bixbyite yttrium(III) oxide, substitutional Cu on the Y site, lattice site of multiplicity 8 and Wyckoff letter a, bonded to 6 O, bond lengths averaging 2.28 Å by r2SCAN with HSE06 band edges (remark: this method missed its lab check) → lowest stable charge state -2 e
diamond-cubic germanium [No. 227], Au substitutional by DD-RSH-CAM (remark: a further charge may be stable; this method missed its lab check) → lowest stable charge state -1 e
wurtzite beryllia [No. 186], substitutional Ni on the Be site by DD-RSH-CAM (remark: this method missed its lab check) → lowest stable charge state -2 e
cristobalite-like GeSe2 [I-42d], Fe on Ge's site by DD-RSH-CAM (remark: this method missed its lab check) → lowest stable charge state -2 e
CuAu-ordered GaAlAs$_{2}$ [No. 115], interstitial Ag atom, alloy with an ordered atomic arrangement by DD-RSH-CAM (remark: a lower state may be missing; the guest may have taken a host atom's site; this method missed its lab check) → lowest stable charge state -1 e
rhombohedral BaTiO3 [R3m], Cr on Ba's site by HSE06 (remark: a further charge may be stable; this method missed its lab check) → lowest stable charge state 0.00 e
Al$_{7}$BN$_{8}$ [No. 8], interstitial Mg atom, alloy with an ordered atomic arrangement by r2SCAN with HSE06 band edges (remark: a lower state may be missing; the guest may have taken a host atom's site; the carriers may be the host's own; a further charge may be stable) → lowest stable charge state 0.00 e
ScAl$_{7}$N$_{8}$ [No. 8], substitutional C on the N site, ordered alloy, Wyckoff 4b, NN: 3 Al + 1 Sc, d$_{avg}$ = 1.91 Å by HSE06 (remark: a further charge may be stable; not checked against measurements) → lowest stable charge state -1 e
zincblende GeSi, substitutional Ni on the Ge site by HSE06 (remark: a further charge may be stable; a charge may not be stable; this method missed its lab check) → lowest stable charge state -2 e
alpha-trisilicon tetranitride [No. 159], substitutional Ce on the Si site, at the 6c position, 4 × N at ⟨d⟩ = 1.74 Å by DD-RSH-CAM (remark: a charge may not be stable; a further charge may be stable; the carriers may be the host's own; not checked against measurements) → lowest stable charge state -4 e
monoclinic ZrO2 [P21/c], Ce on Zr's site by DD-RSH-CAM (remark: a charge may not be stable; not checked against measurements) → lowest stable charge state -2 e
zincblende gallium(III) antimonide [No. 216], interstitial Cu atom by HSE06 (remark: a lower state may be missing; the guest may have taken a host atom's site; this method missed its lab check) → lowest stable charge state -1 e
monoclinic HfO2 [P21/c], N on O's site, on the 4e site with 3 Hf + 1 O neighbours at a mean 2.19 Å by r2SCAN with HSE06 band edges (remark: a further charge may be stable; this method missed its lab check) → lowest stable charge state -1 e
GeSi3 [P-4m2], Li on Ge's site, an ordered alloy by HSE06 (remark: a charge may not be stable; this method missed its lab check) → lowest stable charge state -2 e
3C-SiC [F-43m], interstitial P by DD-RSH-CAM (remark: a lower state may be missing; a charge may not be stable; this method missed its lab check) → lowest stable charge state -1 e
bixbyite In2O3 [Ia-3], interstitial Ni by r2SCAN with HSE06 band edges (remark: a lower state may be missing; a further charge may be stable) → lowest stable charge state 1 e